Fe5Ir4 in R-3m was studied in r2SCAN meta-GGA, where its magnetic moment equals 0.37 μB per atom.

Ca3Ni2O7 in Cmc21 was studied in r2SCAN meta-GGA, where its volume equals 10.8 Å³ per atom.

Ga2Si3O8 in P-1 was studied in r2SCAN meta-GGA, where its density equals 3.14 g/cm³ and its cohesive energy equals 5.80 eV/atom.

Within r²SCAN+rVV10, spinel Lu2MgSe4 is found to have a magnetic moment of 0.00 μB per atom.